formula  space group  theory  remark  energy relative to the composition-weighted average of Ca<sub>2</sub>GeO<sub>4</sub> and Sr<sub>2</sub>GeO<sub>4</sub> in their I4/mmm forms [meV per atom]
CaSrGeO<sub>4</sub>  Cmcm  vdW-DF3-opt2  doubtful: it includes the strain energy of another functional's geometry  13.88
Sr3CaGe2O8  Amm2  WC  doubtful: it includes the strain energy of another functional's geometry  7.865